Simulation summary

- kesterite ZnAg₂SiSe₄: DFT (PBEsol) (remark: doubtful) hole mass (harmonic mean over directions) 0.251 m_e